First-principles data

At the DFT-PBEsol level, a W-for-Ti substitution (W_Ti) (site 2 of 3) in Ti3TaGa2N2 in P3m1 (1-in-12 replacement) shows a density of electronic states g(E) within roughly 0.4 eV on either side of the Fermi level of 0.449 states/eV per atom.
At the B1WC level, Cd2Hg2SSe3 in Amm2 shows a computed bandgap energy of 0.67 eV.
According to SevenNet-0 (machine-learned potential), the (010) face of VWAsP in Pmn2_1 (t_film = 11.4 Å) has an E_surf of 1.57 J/m².
According to SevenNet-l3i5+D3(BJ) (machine-learned potential), Li10CuAgO8 in C2/m has a transverse wave speed c_T in a polycrystalline solid of 3.503 km s⁻¹ and a θ_D^el of 544.7 K.
At the r2SCAN+rVV10 level, Cu substituting for Rh in NbRhCo2 in P4/mmm (1 in 8) (remark: doubtful: the cells may differ in a second way, such as a distortion that only some of them made, so their differences needn't come from the stated change) shows a density of electronic states g(E) within roughly 0.4 eV on either side of the Fermi level of 0.754 states/eV per atom.
At the r2SCAN+D3(BJ)-ATM level, the (010) face of ZrTiTe3 in P2_1/m (t_film = 9.5 Å) shows an E_surf of 0.79 J/m².
According to r2SCAN+SOC, the (11-20) face of InGa4PSb4 in R3m (t_film = 6.4 Å) has an IP of 4.93 eV.
According to optPBE-vdW, the (001) face of BaSn2O3 in Imma (t_film = 5.1 Å) has an electron affinity of 3.18 eV.
At the MACE-MPA-0 (machine-learned potential) level, a neutral Nb vacancy (V_Nb) (site 2 of 3) in Ta3Nb5 in P4/mmm (32-atom simulation cell, Nb-rich chemical potentials) shows a formation enthalpy of 2.70 eV.
At the DFT-PBEsol level, an In-for-Al substitution (In_Al) (site 1 of 3) in Rh6NiAl5 in Cmmm (1-in-15 replacement) shows a lattice parameter a of 4.217 angstrom, a b of 12.64 angstrom, a c of 5.916 angstrom, an average distance from the dopant site to its 8 nearest neighbors of 2.650 angstrom and a relative change in volume per atom of 1.420 %.
According to DFT-r2SCAN, a Co-for-Al substitution (Co_Al) in MnAl12 in Im-3 (with 8.33% cobalt) has a lattice parameter a of 7.311 angstrom, an average distance from the dopant site to its 11 nearest neighbors of 2.661 angstrom and a relative change in volume per atom of -4.099 %.
According to HSE06+D3, a two-dimensional structure of TeSe2 in R-3m (2 layers thick) has an IP of 5.84 eV.
At the DFT-HSE06 level, Se substituting for Sn in Sn6SiO8 in F-43m (8.33% Se) (remark: doubtful: the cell's symmetry or starting geometry may have kept it from a lower structure) shows an average distance from the dopant site to its 2 nearest neighbors of 1.797 angstrom and a relative change in volume per atom of -1.071 %.
According to DFT-r2SCAN, a Nb-for-Ti substitution (Nb_Ti) in Ti2InAl in P4/mmm (1-in-16 replacement) has an energy of substitution of 0.18 eV.
At the r2SCAN+rVV10 level, purple plague (AuAl2) in Fm-3m (remark: doubtful) shows a density of electronic states g(E) within roughly 0.4 eV on either side of the Fermi level of 0.320 states/eV per atom.
According to DFT-r2SCAN, a vanadium-for-Ta substitution (13-fold site) in a sheet of Ta2S (with 12.5% vanadium) has a thickness excluding van der Waals radii of 6.880 angstrom, an average distance from the dopant site to its 13 nearest neighbors of 2.929 angstrom and a per-atom area change ΔA/A_0 of -1.183 %.
At the DFT-HSE06 level, CoPt3Se8 in R-3m shows a computed bandgap energy of 0.00 eV.
At the HISS level, the (100) face of V3Ga2 in P4/mbm (t_film = 13.0 Å) shows a density of electronic states g(E) within roughly 0.2 eV on either side of the Fermi level of 0.460 states/eV per atom.
According to WC, the (001) face of KLiO in Cmce (t_film = 6.4 Å) (remark: doubtful: it includes the strain energy of another functional's geometry) has an E_surf of 0.85 J/m².
At the DFT-HSE06 level, Ca2Pd3AuAs4 in P-4m2 shows a density of electronic states g(E) within roughly 0.4 eV on either side of the Fermi level of 0.290 states/eV per atom.
At the DFT-r2SCAN level, a neutral Zr vacancy (V_Zr) (next to 2 Bi, 3 Ga and 10 Zr) in Zr10Ga3Bi3 in P-62m (supercell of 32 atoms) shows an average outward relaxation of the first-neighbor shell around the defect of 0.009 angstrom and a maximum atomic displacement in the host lattice of 0.145 angstrom.
According to DFT-PBEsol, MgFeIr2 in Fm-3m has a density of electronic states g(E) within roughly 0.2 eV on either side of the Fermi level of 0.499 states/eV per atom, an average Fermi velocity of 4.091 10⁵ m/s, a spin polarization around the Fermi energy of 70.21 %, a Hill shear modulus of 100.8 GPa, a Hill-averaged Young's modulus of 261.6 GPa and an elastic stiffness coefficient c11 of 303.1 GPa.
At the PET-MAD-S 1.6 (machine-learned potential) level, Pd5Au3 in Cmmm shows a mean atomic volume of 16.0 Å³/atom.
According to optB86b-vdW, a Ge-for-Nb substitution (Ge_Nb) in B-Nb2O5 in C2/c (1-in-8 replacement) (remark: doubtful: it includes the strain energy of another functional's geometry) has an energy of substitution of 6.34 eV.